Simulation summary

RPBE//rev-vdW-DF2 predicts that the reaction Rh(CH2CHCH2)2* → Rh(CH2CHCH2)* + CH2CHCH2* on Rh(211) (remark: this method puts whole depositions too far uphill) has a reaction energy for separately adsorbed reactants and products of -0.74 eV. r2SCAN predicts that a rhodium-for-aluminum substitution (Rh_Al) in corundum (Al₂O₃) (in its lowest form at each charge) (remark: not checked against measurements) has a relaxation volume of the defect with charge +1, electron chemical potential at the VBM of 5.7 Å^3 and a trace of the relaxation volume tensor for q = +1, E_F at the CBM of 13.7 Å^3. ωB97M-V/SMD//B3LYP-D4 with no outer waters predicts that the [Ni(H₂O)₆]²⁺ complex in water (octahedral, triplet) has an energy of the highest occupied molecular orbital of -11.330 eV, an E_LUMO (possibly a diffuse state) of 0.349 eV, a solvation energy ΔE_solv in implicit solvent of -916.6 kJ mol⁻¹ and a dipole moment (origin at the center of mass) of 3.65 D. r2SCAN predicts that N on O's site in amorphous In-Zn oxide (In:Zn = 1:3) (at an O site originally bonded to Zn at 1.97 Å, Zn at 1.99 Å, Zn at 2.06 Å, In at 2.22 Å) (remark: a learned potential made the glass; not checked against measurements, and a related check on crystals missed; one site in one model) has an energy change on filling the oxygen vacancy from ½N₂ (charge 0 before and -1 after, Fermi level at the conduction band edge, negative if favourable) of 0.02 eV and an energy change on filling the oxygen vacancy from ½N₂ (charge +2 before and -1 after, Fermi level at the conduction band edge, negative if favourable) of 0.85 eV. r²SCAN+rVV10 predicts that the reaction O-H* + Hf(NMe2)4 → O-Hf(NMe2)3* + HNMe2 (first ligand exchange) on Ge(100)-(2×1), with one OH and one H on each dimer, and every OH on the same side of the row (1.28 nm² cell) has a r(Hf-O), bond formed, in the product geometry of 1.93 angstrom. ωB97M-V/C-PCM//B3LYP-D4 gives the ZrF₃-NHZr(OH)₃ + H2O reaction (aq, Zr–N cleavage, cluster model of oxidized Zr nitride surface) (3 further explicit waters, in pure water, hydrolysis) (remark: this method missed its lab check; the metal has fewer neighbors than in many solids, so may react far more easily than its film; the metal may hold too few waters; ωB97M-V's barriers on metals are below measured ones; forms with a further bridge, which can be much lower, were left out) a largest free energy barrier at 25 °C measured from the reactants or any preceding minimum of 100.9 kJ mol⁻¹ and a log10 of the per-bond transition state theory rate in s⁻¹ at 25 °C in pure H2O of -4.9. a collision-limit estimate on ωB97M(2)//PBE0-D3(BJ) predicts that the gas-phase reaction AlCl3(py) → AlCl3 + pyridine (py: pyridine) (remark: not checked against measurements) has a log10 of the upper limit to the high-pressure-limit rate constant (s⁻¹) at 200 °C of -0.9, a log10 of the upper limit to the high-pressure-limit rate constant (s⁻¹) at 300 °C of 2.4 and a log10 of the upper limit to the high-pressure-limit rate constant (s⁻¹) at 400 °C of 4.8. r²SCAN-D4//ωB97X-D3(BJ) gives the dissociative (e,2e) reaction of gas-phase NbF₅(PH₃) leading to neutral NbF₄(PH₃) and the F⁺ ion (remark: not checked against measurements) a thermodynamic threshold (T = 0 K) of 23.05 eV. binary-encounter-Bethe (BEB) theory on Hartree-Fock orbitals with an ωB97M-V threshold predicts that gaseous RhCl2(OH) (name: dichloro(hydroxo)rhodium) (remark: not checked against measurements; Hartree-Fock's electronic state may differ from DFT's; a ground state's spin is unsure) has a total electron ionization cross section at 12 eV of 0.230 Å², a total electron ionization cross section at 15 eV of 1.31 Å², a total electron ionization cross section at 20 eV of 3.92 Å², a total electron ionization cross section at 30 eV of 7.73 Å², a total electron ionization cross section at 50 eV of 11.1 Å² and a total electron ionization cross section at 70 eV of 12.0 Å². r²SCAN on r²SCAN+rVV10 geometries gives a C atom (bonded to 3 H and N; one of 2 alike) of intact adsorbed 1,3-dimethylimidazol-2-ylidene on non-crystalline HfO₂ carrying 6.7 OH per nm² of surface (coverage 0.84 per nm²) (remark: one small patch, and a learned potential made the glass) an initial-state Bader charge of C (no core hole) of 0.31 e, a net Bader charge of the core-ionized carbon atom, core-hole charge included of -0.74 e, a gain in QTAIM electron population of the adsorbate due to the core hole (exaggerates the charge transfer) of 0.11 and a range of initial-state C 1s core-level shifts among like atoms (max − min) of 0.05 eV. ωB97M-V//ωB97X-D3(BJ) gives the gas-phase dissociative electron attachment e⁻ + SiCl3(OAc) → SiCl3 + OAc⁻ (remark: not checked against measurements) a thermodynamic threshold (T = 0 K) of 1.86 eV. PBEsol gives the (1 1 10)[1-10] symmetric tilt grain boundary in C11b WSi2 (remark: not checked against measurements) a GB energy of 2.332 J/m². r²SCAN+rVV10//rev-vdW-DF2 gives SiCl₂F(a) → SiClF(a) + Cl(a) on the Si-terminated (110) face of Mo₃Si (remark: not checked against measurements) a reaction energy for separately adsorbed reactants and products of 0.19 eV. CCSD(T)//ωB97X-D3(BJ) predicts that the gas-phase dissociation TiCpMe2 → TiMe2 + Cp (remark: not checked against measurements) has an energy required to break the bond at T = 0 K of 4.44 eV. ωB97X-D3(BJ) predicts that gaseous IrOI2 (name: diiodooxoiridium) has a vibrational zero-point energy of 0.117 eV. PBEsol predicts that H at the [1-10]-tilt Σ3 (111) symmetric grain boundary in bcc Mo (1.45 solute atoms per nm²) (remark: the same calculation in r2SCAN missed its lab check) has a segregation energy at the most stable site, relative to the most stable site in bulk Mo (negative = bound) of -0.98 eV. DD-r²SCAN predicts that a vacancy–vacancy defect pair (Va_O–Va_Ga) in Ga1 In1 O4 Zn1 (space group P2/m) (with its cations ordered, on the O site with 2 Ga + 2 Zn neighbours at a mean 1.99 Å, net spin 1 μB at charge +2 and 2 μB at charge +1, in a metastable form at charge +2) (remark: may be a broken-symmetry spin state; one charge is never the lowest (negative U)) has a (2+/+) charge transition level above the VBM of 1.00 eV and a (2+/+) charge transition level below the CBM of 3.08 eV. harmonic transition-state theory on RPBE//rev-vdW-DF2 predicts that the reaction CH3C(CH)OH* → CH2C(CH)OH* + H* on Cu(111) has a log10(k_1/s⁻¹), forward step, T = 200 °C of -3.7, a log10(k_1/s⁻¹), forward step, T = 300 °C of -0.9, a log10(k_1/s⁻¹), forward step, T = 400 °C of 1.1 and a common logarithm of the rate constant of the back reaction in s⁻¹ per site, at 300 °C and unit coverages of 7.8. scalar-relativistic CCSD(T) predicts that an isolated pair of neutral Mg and Re atoms (lowest electronic state found, relative to the separate atoms) (remark: not checked against measurements; lacks spin-orbit coupling, which matters here) has a pair potential V(r) at r = 1.6 Å of 10.74 eV, a pair potential V(r) at r = 1.8 Å of 5.576 eV, a pair potential V(r) at r = 2 Å of 2.999 eV and a pair potential V(r) at r = 2.2 Å of 1.555 eV. optB88-vdW//rev-vdW-DF2 gives adsorbed MoOI₄ on silicon-terminated MoSi₂(10-11) (hexagonal polymorph) (remark: the same calculation in rev-vdW-DF2 missed its lab check) a binding energy to the surface (negative if bound) of -3.82 eV and a ΔE_form (ref. Mo(s), HI(g), H₂O(g), H₂(g)) of -5.15 eV. r²SCAN+rVV10 gives a neutral Mg atom on In's site in clean mixed-dimer InP(001)-(2×4) surface (2.77 nm² cell) a mean Mg–host bond length with Mg in the top atomic layer of 3.04 angstrom, a mean length of the Mg atom's bonds to the host (in the second atomic layer (a fourfold site next to one cation)) of 2.85 Å, a mean length of the Mg atom's bonds to the host (in the second atomic layer (a fourfold site next to two cations)) of 2.72 Å, a mean length of the Mg atom's bonds to the host (in the second atomic layer (a threefold site next to one cation)) of 2.64 Å, a mean length of the Mg atom's bonds to the host (in the fourth atomic layer) of 2.57 Å and a d_avg of the Mg–host bonds with Mg in atomic layer 6 of 2.53 angstrom. ωB97M-V without VV10//ωB97X-D3(BJ) predicts that gaseous PEt3 (name: triethylphosphine) (remark: not checked against measurements) has a mean static electronic polarisability of 15.7 Å^3. r²SCAN on r²SCAN+rVV10 geometries predicts that a Si atom (in Cl5Si2; bonded to 2 Cl and Si, and to O of the surface) of the adsorbed product of the step O-H* + Si2Cl6 → O-Si(SiCl3)Cl2* + HCl (SiCl3 = trichlorosilyl) on amorphous SiO2 with 4.1 OH per nm² (coverage 0.69 per nm²) (remark: one small patch, and a learned potential made the glass; the surface is metastable, as it has a lower form; the product may have lower forms) has an initial-state Bader charge of Si (no core hole) of 2.40 e, a net Bader charge of the core-ionized silicon atom, core-hole charge included of 1.70 e and a gain in QTAIM electron population of the adsorbate due to the core hole (exaggerates the charge transfer) of 0.21. CCSD(T)//ωB97X-D3(BJ) predicts that the gas-phase addition OsO4 + SiH4 → OsO3(SiH3)(OH) (remark: not checked against measurements; a species has a lower, rearranged form) has a ΔH_rxn at 298 K of 21.3 kJ mol⁻¹. transition-state theory on rev-vdW-DF2//r²SCAN+rVV10 (no better than guessing on published processes) gives the initial uptake of tricarbonyl(trimethylenemethane)ruthenium after the inhibitor butanal (100 Pa; a layer with a one-molecule gap in each cell wherever it stays) on bare Ru(0001) versus amorphous TiO2 with 4.1 OH per nm² (precursor at 10 Pa) (remark: this method missed its lab check on sticking probabilities; first steps on ideal surfaces, not a film's selectivity; one patch of a glass that a learned potential made; this approach missed its lab check on selectivity; uptake on Ru(0001) is rough; uptake on TiO2 is rough) a log10 of the uptake rate ratio of Ru(0001) to TiO₂ at 150 °C of 5.6 and a log10 of the uptake rate ratio of Ru(0001) to TiO₂ at 250 °C of 5.4. transition-state theory on PBE0-D3(BJ)//ωB97M-V predicts that the gas-phase reaction Ag(OEt) → Ag(OH) + C2H4 (remark: not checked against measurements) has a log10 of the high-pressure-limit rate constant in s⁻¹ at 200 °C of -7.6, a log10 of the high-pressure-limit rate constant in s⁻¹ at 300 °C of -4.0 and a log10 of the high-pressure-limit rate constant in s⁻¹ at 400 °C of -1.4. ωB97X-D3(BJ) gives the reactant complex of the gas-phase ligand exchange CuCl + Al(N(CH3)2)3 → Cu(N(CH3)2) + Al(N(CH3)2)2Cl (singlet) a d(Cu–Cl) for the bond broken by the reaction of 2.09 angstrom, a copper-chlorine bond order from Mayer analysis for the bond that the reaction breaks of 0.99, a d(Al–N) for the bond broken by the reaction of 1.86 angstrom, an aluminum-nitrogen bond order from Mayer analysis for the bond that the reaction breaks of 0.76, a r(Cu–N) for the bond made in the reaction of 1.95 angstrom and a Cu–N Mayer BO (bond made in the reaction) of 0.55. r²SCAN+rVV10 predicts that the reaction Ni* + 2 Cl* + 2 NH3(g) → Ni vacancy + NiCl2(NH3)2(g) at a top Ni atom (originally bonded to 5 Cl) on (10-14) NiCl₂ (1.44 nm² cell) (remark: not checked against measurements; another spin state is close in energy) has a ΔE_overall per atom removed of 0.94 eV. B2GP-PLYP-D3(BJ)//ωB97X-D3(BJ) predicts that the reaction InHCl₂(g) + e⁻ → InHCl⁺(g) + Cl(g) + 2e⁻ (remark: not checked against measurements) has a thermodynamic threshold (T = 0 K) of 11.25 eV. detailed balance with unit sticking on optB88-vdW//rev-vdW-DF2 gives BHCl2 adsorbed on W(110) (remark: the same calculation in rev-vdW-DF2 missed its lab check on binding energies) a desorption rate constant at 200 °C, log10(k/s⁻¹) of -7.1, a desorption rate constant at 300 °C, log10(k/s⁻¹) of -2.8 and a desorption rate constant at 400 °C, log10(k/s⁻¹) of 0.1. DD-PBE0 predicts that N_O in a-Ga₂O₃ (at an O site originally bonded to Ga at 1.82 Å, Ga at 1.87 Å, Ga at 2.16 Å, Fermi level at the conduction band minimum, against ½N2 and ½O2) (remark: a learned potential made the glass; not checked against measurements, and a related check on crystals missed; one site in one model) has an E^f (q = +1) of 6.69 eV and an E^f (q = -1) of 2.40 eV. HISS gives carbon at an interstitial site (Cᵢ) in w-AlN (net spin 1 μB at charge -1 and 0 μB at charge -2, in a metastable form at charge -2) (remark: such values missed their lab check) an emission linewidth at 0 K for hole capture by the -2 charge state of 0.58 eV.